- amorphous indium gallium zinc oxide with an atomic ratio of In:Ga:Zn = 1:3:2, Ga atom (bonded to 4 O; 3.67 Å from the defect) at interstitial H (charge -1; as a hydroxyl; nearest metals Ga at 2.4 Å, Zn at 2.6 Å, In at 3.0 Å, Ga at 3.1 Å and Zn at 3.3 Å): r2SCAN (remark: such values missed their lab check; a learned potential made the glass; metals trap two of the electrons, and in HSE06 such forms are almost never as stable as charge +1; includes a lasting rearrangement of the glass) ⁷¹Ga NMR quadrupolar coupling parameter C_Q -15.3 MHz, EFG asymmetry parameter η 0.86
- AsGaIn≡As• near Al2O3 on As-terminated In0.5Ga0.5As(001), 1.3 Å into the In0.5Ga0.5As from interface 1, the upper As-terminated (001) face of In0.5Ga0.5As against Al2O3, total charge +1, reaction: As-H + H on an anion → bare As + H2: r2SCAN (remark: one path at one site in one model; the reactants have a lower arrangement; a lower spin state wasn't relaxed; not checked against measurements) ETS − EIS 0.75 eV, energy of the final state relative to the initial state -0.52 eV
- clean Ru(0001) surface, band of the Al-Cl stretch of Cl bonded to Al (one mode per cell) at the reacting site after the step AlCl3 → AlCl2* + Cl*, 1.0 nm² cell: PBEsol (remark: the product may have lower forms) avg. bond length (stretching bonds) 2.104 Å
- the reaction Pt(acac)* → Pt(CH3C(O)CHC(CH2)O)* + H* on Pt(111), acac: acetylacetonate: optB88-vdW//rev-vdW-DF2 (remark: the same calculation in rev-vdW-DF2 missed its lab check) forward activation barrier from the adsorbed reactant 0.93 eV
- gaseous In(OEt), name: ethoxoindium: PBE0-D3(BJ)//ωB97X-D3(BJ) (remark: not checked against measurements) VIE 8.41 eV, adiabatic IE 8.06 eV, adiabatic electron affinity (EA_a) 0.25 eV, vertical detachment energy (VDE) of the anion 0.31 eV
- LaRu4B4 in P42/n, r2SCAN structure: HSE06 ballistic conductance per unit area across the (001) plane 0.456 ×10¹⁵ S/m², ballistic conductance per unit area across the (100) plane 0.333 ×10¹⁵ S/m², ballistic conductance per unit area across the (110) plane 0.350 ×10¹⁵ S/m², ballistic conductance per unit area across the (101) plane 0.438 ×10¹⁵ S/m², ballistic conductance per unit area across the (111) plane 0.424 ×10¹⁵ S/m²
- CH3F* → CH3* + F* on Cu(111): RPBE//rev-vdW-DF2 (remark: not checked against measurements) ΔrE for separately adsorbed species 0.17 eV
- monoclinic ZrO2, Bi incorporated on the Zr sublattice, charge -1: r2SCAN (remark: such values missed their lab check) initial-state O 1s core-level binding-energy shift relative to the perfect crystal (single atom 2.2 Å from the defect center, lower value of the 2 inequivalent sites at that distance) -0.27 eV, initial-state chemical shift of the oxygen 1s binding energy, referenced to the perfect lattice, for the atom with the higher value of 2 distinct kinds lying 2.2 Å from the centre of the defect -0.14 eV, initial-state O 1s core-level binding energy shift relative to the pristine crystal for an atom 2.3 Å from the defect center -0.18 eV, initial-state O 1s core-level binding energy shift relative to the pristine crystal, averaged over 2 atoms at 2.4 Å from the defect center (lower value of 2 inequivalent site types at that distance) -0.35 eV, initial-state chemical shift of the oxygen 1s binding energy, referenced to the perfect lattice, for the atom with the higher value of 2 distinct kinds lying 2.4 Å from the centre of the defect -0.21 eV, initial-state O 1s core-level binding energy shift relative to the pristine crystal for an atom 2.5 Å from the defect center -0.43 eV
- vacancy-compensated Y-doped Pca2₁ ZrO2, Y on 6.25% of cation sites and vacancies on 1.56% of O sites, clamped to the polar phase's (001) plane at +3% biaxial strain, in its own lowest orientation, one quasi-random Zr30Y2O63 cell: r2SCAN+rVV10 effective CN of Y 6.3, d_mean(Y), bond length 2.280 Å, effective CN of Zr 6.4, d_mean(Zr), bond length 2.151 Å, effective CN of O 3.2, d_mean(O), bond length 2.156 Å
- gaseous Zr(MeCp)Me, name: methyl(methylcyclopentadienyl)zirconium: PBE0-D3(BJ)//ωB97X-D3(BJ) (remark: not checked against measurements; a ground state's spin is unsure) adiabatic electron affinity (EA_a) 0.49 eV, vertical detachment energy (VDE) of the anion 0.56 eV
- monoclinic HfO2 in P21/c, Al incorporated on the Hf sublattice, charge 0, spin 1/2, about C1 symmetry, nucleus: Hf with 7 O at 2.04 to 2.29 Å, 2.29 Å from the atom with the most spin: HSE06 (remark: a lower, rearranged state exists; the isotropic part lacks core polarization) hafnium-177 hyperfine interaction tensor eigenvalue closest to zero -13.0 MHz, intermediate-magnitude principal value of the ¹⁷⁷Hf hyperfine tensor -13.6 MHz, ¹⁷⁷Hf principal hyperfine coupling constant (largest in magnitude) -15.5 MHz
- amorphous phase of SiO2, one He atom: transition-state theory on r2SCAN+rVV10 (remark: not checked against measurements; a learned potential made the glass; uncertain by an order of magnitude or more) base-10 logarithm of the dilute-gas permeability P in mol/(m s Pa) at 25 °C, median across 5 cells -16.6
- the gas-phase dissociative ionization e⁻ + ZnMe(CH2tBu) → ZnMe⁺ + CH2tBu + 2 e⁻: PBE0-D3(BJ)//ωB97X-D3(BJ) (remark: not checked against measurements) thermochemical onset at 0 K 10.18 eV
- gaseous Mg(iPr-amd)⁺, singlet, cation of: (N,N'-diisopropylacetamidinato)magnesium: ωB97X-D3(BJ) r(Mg-N) (center to ligand) 1.939 Å, angle N-Mg-N 71 degrees
- Si(111) with an overlayer of SiO2, Si atom (bonded to 3 O at 1.62 to 1.66 Å and 1 Si at 2.55 Å; 1.4 Å from the defect's centre; 5.1 Å into the amorphous SiO2 from the interface) at an O vacancy (charge 0; 3.8 Å into the amorphous SiO2 from the interface) in a stack: PBEsol ΔSCF on HSE06 geometries (remark: atoms' shifts narrowly missed their lab check; one small model of the interface; the frozen core made Si's shifts 12% too large in test molecules) ΔEB(Si 2p) relative to the same atom in the defect-free system -0.68 eV, initial-state term of ΔEB(Si 2p) relative to the same atom in the defect-free model 0.01 eV, ΔEB^final(Si 2p), screening term only, vs. the same atom without the defect -0.69 eV
- bare NiSi(010), in the setting Pnma, whose b is the shortest axis, HfCl4 adsorbed on a full inhibitor layer of aniline (bound by aniline → C6H6N* + H*; 2.7 per nm²), less one molecule per cell,, 1.13 nm² cell: rev-vdW-DF2//r2SCAN+rVV10 (remark: not checked against measurements; the slab has a lower form) ΔE_ads for the molecularly adsorbed state (negative = stable) -1.17 eV
- hexagonal La2O3 in P-3m1, F migration by the interstitial mechanism, path: the lowest for long-range travel within one plane, charge -1: HSE06 (remark: not checked against measurements) diffusion barrier 0.99 eV, migration volume ΔVm = ∂Em/∂P 21.0 Å³, slope of migration energy vs. tensile biaxial strain in the (001) plane 72 meV/%, smallest signed change in migration barrier per unit tensile strain over all orientations, uniaxial stress along [100] -8 meV/%, maximum strain derivative of the migration barrier over orientations, uniaxial stress along [100] (tensile strain positive) 53 meV/%
- InGaZnO4 (R3m) with Zr on 11.1% of the Zn sites (1.4×10²¹ cm⁻³), crystal with Ga and Zn in separate layers, periodic array of neutral dopants, at the undoped r2SCAN lattice, no spin-orbit coupling: LAK on r2SCAN geometries (remark: not checked against measurements) EF − EC (rigid-band approximation, undoped host at the same electron concentration) 1.848 eV, Fermi-level density of states N(EF) for the same number of electrons in rigid host bands 3.1e+21 per eV per cm³
- Ge(001) with an overlayer of HfO2, Hf atom (bonded to 7 O at 2.03 to 2.20 Å; 5.4 Å into the amorphous HfO2 from the interface) in a stack: HSE06 (remark: one small model of the interface) IAO partial charge on Hf in the ground state 1.51 e
- InGaZnO4 in P2/m, Zn-on-Ga antisite complexed with a Ga-on-Zn antisite, Ga and Zn ordered in rows, charge 0, atom: Zn with 5 O at 1.97 to 2.44 Å, part of the defect: r2SCAN Zn Bader charge q (ground state) 1.32 e, Bader charge difference Δq of Zn (defective minus pristine crystal) -0.01 e
- rutile cell of 8 TiO2 formula units with 2 Ti replaced with Sc and 2 H inserted interstitially, lowest arrangement found, stress-free, space group P1: DD-PBE0 on r2SCAN+rVV10 geometries (remark: not checked against measurements) theoretical energy band gap 4.1 eV
- gas-phase dissociative ionization e⁻ + Ir(acac)3 → Ir(acac)2⁺ + acac + 2 e⁻, acac: acetylacetonato: ωB97M-V//ωB97X-D3(BJ) (remark: not checked against measurements) thermochemical onset at 0 K 10.19 eV
- dissociative ionization of gas-phase WSCl4 by electron impact to give WCl4⁺ + S + 2e⁻: B2GP-PLYP-D3(BJ)//ωB97X-D3(BJ) (remark: not checked against measurements) thermochemical onset at 0 K 12.43 eV
- beta-Si3N4, P incorporated on the N sublattice, 6h N site, neutral, P relaxed off the site, 1e20 defects/cm³, averaged over directions: HSE06 (partly with r2SCAN force constants) + T-matrix and Boltzmann transport (remark: the same calculation in r2SCAN missed its lab check; may not be converged in the phonon mesh; this method makes the pure crystal's conductivity far too high; a defect's relative effect may be much too large) decrease in the lattice contribution to the thermal conductivity at room temperature 49 %
- TiSi2(001) (Strukturbericht C54, clean surface), Al atom (bonded to O and 2 C, and to Si and 2 Ti of the surface) of intact adsorbed AlMe2(OiPr), coverage 0.64 per nm²: r2SCAN+rVV10 (remark: the thin slab distorts; the surface is metastable, as it has a lower form; a bond of the surface opens) vertical distance above the highest heavy atom of the adsorbate-free surface 1.4 Å
- tetragonal HfH2, r2SCAN structure: LAK + Boltzmann transport with a constant mean free path (remark: not checked against measurements) transverse orbital magnetoresistance Δρ/ρ at Bλ = 100 T nm (averaged over three axes) 1.5 %, transverse orbital magnetoresistance Δρ/ρ at Bλ = 1000 T nm (averaged over three axes) 69 %, relative resistivity change from orbital motion in a longitudinal magnetic field, averaged over three axes at Bℓ = 100 T nm 0.76 %, relative resistivity change from orbital motion in a longitudinal magnetic field, averaged over three axes at Bℓ = 1000 T nm 23 %
- hcp Ru(0001) / Ir2Si-terminated MnP-type IrSi(101) junction, listed from the bottom up, matched at 12:3 surface cells, strained by up to 2.1%, close-packed rows parallel: RPBE (remark: the same calculation in r2SCAN missed its lab check; an idealized interface) work of adhesion between lower Ru and upper IrSi 3.13 J/m^2
- vacancy-compensated Er-doped Pca2₁ ZrO2, Er on 6.25% of cation sites and vacancies on 1.56% of O sites, stress-free, one quasi-random Zr30Er2O63 cell, uniform polarization reversal with oxygen crossing the cation planes, through Pbcm: HSE06 on r2SCAN+rVV10 geometries (remark: not checked against measurements) energy barrier for polarization reversal 165.3 meV per formula unit
- one fluorine atom introduced into the amorphous MoN structure, in one cell, at the most stable site, with nearby atoms Mo 2.08, Mo 2.22, Mo 2.40 Å away, without zero-point energy: RPBE on rescaled r2SCAN geometries (remark: not checked against measurements; a most stable site has a host atom moved to another place, and a lower one may have been missed; a learned potential made the glass) energy of solution per solute atom at the most favorable site with respect to gas-phase F2 -2.94 eV
- amorphous indium gallium zinc oxide with an atomic ratio of In:Ga:Zn = 4:1:1, O atom (bonded to 1 In, 1 Ga and 1 Zn at 1.80 to 2.13 Å), defect-free, quenched sample 1: LAK on r2SCAN geometries (remark: such values missed their lab check; a learned potential made the glass) electric quadrupole coupling constant C_Q of the O-17 nucleus 4.34 MHz
- Ga2O3 (amorphous), Ga atom (bonded to 4 O; 3.76 Å from the defect) at interstitial H (charge -1; as a hydroxyl; nearest metals Ga at 2.4 Å, Ga at 2.7 Å, Ga at 2.8 Å, Ga at 2.9 Å and Ga at 3.1 Å): LAK on r2SCAN geometries (remark: such values missed their lab check; a learned potential made the glass; metals trap two of the electrons, and in HSE06 such forms are almost never as stable as charge +1) ⁷¹Ga NMR quadrupolar coupling parameter C_Q -14.6 MHz
- BP in F-43m, slip by 1/2[1-10] on (110): HSE06 on r2SCAN geometries (remark: not checked against measurements) unstable stacking-fault energy, relaxed only along the normal 5168 mJ/m²